First-principles data

Compound & Space group & System & Theory & Energy of formation [eV per atom] & experimental value \\
\hline
Ca3PbSe4 & R-3m & - & HSE06 hybrid DFT & -1.8 & - \\
D03 Ta$_3$W & - & - & r2SCAN meta-GGA & 0.0 & - \\
AlSiCN & P3m1, no. 156 & nonmagnetic calculation & HSE06 hybrid DFT & -0.6 & - \\
Ge$_3$TeSe$_2$ & P3m1, no. 156 & - & rev-vdW-DF2 & -0.2 & - \\
Ni$_5$Ir & C2/m, no. 12 & - & DFT (PBEsol) & 0.0 & - \\
CaZn4 & I4/mmm & - & r2SCAN meta-GGA & -0.3 & - \\
PbZn16Ti7O32 & C2/m & - & r2SCANh & -2.2 & - \\
CeIn$_3$ & Pm-3m, no. 221 & - & r2SCAN meta-GGA & -0.5 & formation enthalpy -47.88 kcal/mol, or -0.5191 eV/atom (AuCu3 type, 298 K, DTA) \\
Ba2N & R-3m & - & r2SCAN+rVV10 & -0.6 & - \\
ZrNiGe & P-62m & - & r2SCAN meta-GGA & -0.7 & - \\
BiPdTe & P2$_1$3, no. 198 & - & r2SCAN+rVV10 & -0.4 & - \\
Cr3S4-type FeTi$_2$S$_4$ & C2/m, no. 12 & - & r2SCAN meta-GGA & -1.3 & - \\
hexagonal TbPdAl & - & - & r2SCAN meta-GGA & -0.9 & - \\
kappa-phase Hf$_9$Mo$_4$S & - & - & r2SCAN meta-GGA & -0.3 & - \\
Sc5Si2Te2 & Cmce & - & r2SCAN meta-GGA & -1.1 & - \\
NiAs-type TiS & - & - & r2SCAN meta-GGA & -1.6 & formation enthalpy -65 kcal/mol, or -1.41 eV/atom (298 K) \\
Rh$_3$Sn & Pm-3m, no. 221 & nonmagnetic calculation & r2SCAN meta-GGA & -0.2 & - \\
SrLa$_2$SnO$_6$ & R-3, no. 148 & - & HSE06 hybrid DFT & -2.8 & - \\
NbRuP & Pnma, no. 62 & - & r2SCAN+rVV10 & -0.9 & - \\
Mg$_3$ZnS$_4$ & P-43m, no. 215 & - & HSE06 hybrid DFT & -1.4 & - \\
VMoAs$_2$ & Pmc2$_1$, no. 26 & - & r2SCAN meta-GGA & -0.5 & - \\
Li2Ag5Cd5 & P3m1 & - & r2SCAN+rVV10 & -0.1 & - \\
RhAs2 & P21/c & - & r2SCAN meta-GGA & -0.6 & - \\
CoSbS & P2$_1$3, no. 198 & - & r2SCAN+rVV10 & -0.4 & - \\
AuI$_3$ & P2$_1$/c, no. 14 & - & r2SCAN+rVV10 & 0.0 & - \\
Sb$_{10}$Se$_3$ & R-3m, no. 166 & - & HSE06+D3 & -0.1 & - \\
Pd5Ge2 & C2/c & - & r2SCAN meta-GGA & -0.4 & - \\
BaSm$_4$Si$_3$O$_{12}$Se & P-6, no. 174 & - & r2SCAN meta-GGA & -3.4 & - \\
Na$_3$SbTe$_3$ & P2$_1$3, no. 198 & - & r2SCAN+rVV10 & -0.8 & - \\
wolframite-type MgMoO$_4$ & - & - & r2SCAN+U & -2.4 & MgMoO4 (C2/m): formation enthalpy -329.9 kcal/mol, or -2.384 eV/atom (298 K) \\
InGa$_{35}$Se$_{36}$ & P3m1, no. 156 & - & HSE06+D3 & -0.7 & - \\
Cu4CdZnSi2S8 & P-42m & - & r2SCAN meta-GGA & -0.7 & - \\